According to HSE06, antifluorite Mg2Ge [Fm-3m] has a valence band complexity factor Nv*K* from HSE06 of 2.5, a smallest principal hole effective mass (HSE06) of 0.42 m_e, a maximum effective mass of holes over all directions with the HSE06 hybrid functional of 0.42 m_e, a HSE06 minimum direct VB1–VB2 splitting near the VBM of 0.00 eV, an assured hole complexity factor calculated with the HSE06 hybrid functional of 2.5 and an assured HSE06 hole DOS effective mass of 0.78 m_e.

According to HSE06, MgCdSn2P4 [I-4] has a valence band complexity factor Nv*K* from HSE06 of 1.2, a smallest principal hole effective mass (HSE06) of 0.53 m_e, a maximum effective mass of holes over all directions with the HSE06 hybrid functional of 0.62 m_e, a HSE06 minimum direct VB1–VB2 splitting near the VBM of 0.01 eV, an assured hole complexity factor calculated with the HSE06 hybrid functional of 1.2 and an assured HSE06 hole DOS effective mass of 0.68 m_e.

At the HSE06 level, In2AlSb3 [I-4m2] shows a valence band complexity factor Nv*K* from HSE06 of 0.8, a smallest principal hole effective mass (HSE06) of 0.25 m_e, a maximum effective mass of holes over all directions with the HSE06 hybrid functional of 0.38 m_e, a HSE06 minimum direct VB1–VB2 splitting near the VBM of 0.09 eV, an assured hole complexity factor calculated with the HSE06 hybrid functional of 0.8 and an assured HSE06 hole DOS effective mass of 0.24 m_e.

According to HSE06, chalcopyrite BeSnP2 has a valence band complexity factor Nv*K* from HSE06 of 1.2, a smallest principal hole effective mass (HSE06) of 0.39 m_e, a maximum effective mass of holes over all directions with the HSE06 hybrid functional of 0.44 m_e, a HSE06 minimum direct VB1–VB2 splitting near the VBM of 0.06 eV, an assured hole complexity factor calculated with the HSE06 hybrid functional of 1.2 and an assured HSE06 hole DOS effective mass of 0.45 m_e.

According to HSE06, Sr(N3)2 [Fddd] has a valence band complexity factor Nv*K* from HSE06 of 6.9, a smallest principal hole effective mass (HSE06) of 2.24 m_e, a maximum effective mass of holes over all directions with the HSE06 hybrid functional of 40.34 m_e, a HSE06 minimum direct VB1–VB2 splitting near the VBM of 0.00 eV, an assured hole complexity factor calculated with the HSE06 hybrid functional of 1.9 and an assured HSE06 hole DOS effective mass of 7.27 m_e.

According to HSE06, CaAg2Te2 [P-3m1] has a valence band complexity factor Nv*K* from HSE06 of 0.9, a smallest principal hole effective mass (HSE06) of 0.30 m_e, a maximum effective mass of holes over all directions with the HSE06 hybrid functional of 0.72 m_e, a HSE06 minimum direct VB1–VB2 splitting near the VBM of 0.11 eV, an assured hole complexity factor calculated with the HSE06 hybrid functional of 0.9 and an assured HSE06 hole DOS effective mass of 0.35 m_e.

At the HSE06 level, BeGeN2 [Pna2_1] shows a valence band complexity factor Nv*K* from HSE06 of 1.3, a smallest principal hole effective mass (HSE06) of 0.86 m_e, a maximum effective mass of holes over all directions with the HSE06 hybrid functional of 1.72 m_e, a HSE06 minimum direct VB1–VB2 splitting near the VBM of 0.02 eV, an assured hole complexity factor calculated with the HSE06 hybrid functional of 1.3 and an assured HSE06 hole DOS effective mass of 1.46 m_e.

According to HSE06, Cu2HgSiSeS3 [Cm] has a valence band complexity factor Nv*K* from HSE06 of 2.2, a smallest principal hole effective mass (HSE06) of 0.32 m_e, a maximum effective mass of holes over all directions with the HSE06 hybrid functional of 2.09 m_e, a HSE06 minimum direct VB1–VB2 splitting near the VBM of 0.03 eV, an assured hole complexity factor calculated with the HSE06 hybrid functional of 2.1 and an assured HSE06 hole DOS effective mass of 1.08 m_e.

At the HSE06 level, Cd5SeS4 [R3m] shows a valence band complexity factor Nv*K* from HSE06 of 1.7, a smallest principal hole effective mass (HSE06) of 0.42 m_e, a HSE06 minimum direct VB1–VB2 splitting near the VBM of 0.20 eV, an assured hole complexity factor calculated with the HSE06 hybrid functional of 1.7 and an assured HSE06 hole DOS effective mass of 0.90 m_e.

According to HSE06, InGa2N3 [Cmc21] has a valence band complexity factor Nv*K* from HSE06 of 1.7, a smallest principal hole effective mass (HSE06) of 1.30 m_e, a maximum effective mass of holes over all directions with the HSE06 hybrid functional of 1.55 m_e, a HSE06 minimum direct VB1–VB2 splitting near the VBM of 0.01 eV, an assured hole complexity factor calculated with the HSE06 hybrid functional of 1.7 and an assured HSE06 hole DOS effective mass of 1.98 m_e.

According to HSE06, MgCd2ZnSe4 [I-4] has a valence band complexity factor Nv*K* from HSE06 of 1.7, a smallest principal hole effective mass (HSE06) of 0.84 m_e, a maximum effective mass of holes over all directions with the HSE06 hybrid functional of 0.84 m_e, a HSE06 minimum direct VB1–VB2 splitting near the VBM of 0.01 eV, an assured hole complexity factor calculated with the HSE06 hybrid functional of 1.7 and an assured HSE06 hole DOS effective mass of 1.18 m_e.

At the HSE06 level, BeGeAs2 [I-42d] shows a valence band complexity factor Nv*K* from HSE06 of 1.3, a smallest principal hole effective mass (HSE06) of 0.34 m_e, a maximum effective mass of holes over all directions with the HSE06 hybrid functional of 0.37 m_e, a HSE06 minimum direct VB1–VB2 splitting near the VBM of 0.03 eV, an assured hole complexity factor calculated with the HSE06 hybrid functional of 1.3 and an assured HSE06 hole DOS effective mass of 0.40 m_e.

At the HSE06 level, Zn2SnGeP4 [I-4] shows a valence band complexity factor Nv*K* from HSE06 of 2.2, a smallest principal hole effective mass (HSE06) of 0.49 m_e, a maximum effective mass of holes over all directions with the HSE06 hybrid functional of 0.51 m_e, a HSE06 minimum direct VB1–VB2 splitting near the VBM of 0.00 eV, an assured hole complexity factor calculated with the HSE06 hybrid functional of 2.2 and an assured HSE06 hole DOS effective mass of 0.87 m_e.

At the HSE06 level, CdSiN2 [Pna2_1] shows a valence band complexity factor Nv*K* from HSE06 of 2.7, a smallest principal hole effective mass (HSE06) of 0.56 m_e, a maximum effective mass of holes over all directions with the HSE06 hybrid functional of 2.34 m_e, a HSE06 minimum direct VB1–VB2 splitting near the VBM of 0.00 eV, an assured hole complexity factor calculated with the HSE06 hybrid functional of 2.7 and an assured HSE06 hole DOS effective mass of 2.05 m_e.

According to HSE06, Tl2MgSnSe4 [I-42m] has a valence band complexity factor Nv*K* from HSE06 of 1.7, a smallest principal hole effective mass (HSE06) of 0.32 m_e, a maximum effective mass of holes over all directions with the HSE06 hybrid functional of 2.64 m_e, a HSE06 minimum direct VB1–VB2 splitting near the VBM of 0.95 eV, an assured hole complexity factor calculated with the HSE06 hybrid functional of 1.7 and an assured HSE06 hole DOS effective mass of 0.66 m_e.

According to HSE06, AgIn3As2Se2 [P-4m2] has a valence band complexity factor Nv*K* from HSE06 of 0.6, a smallest principal hole effective mass (HSE06) of 0.53 m_e, a maximum effective mass of holes over all directions with the HSE06 hybrid functional of 0.82 m_e, a HSE06 minimum direct VB1–VB2 splitting near the VBM of 0.08 eV, an assured hole complexity factor calculated with the HSE06 hybrid functional of 0.6 and an assured HSE06 hole DOS effective mass of 0.45 m_e.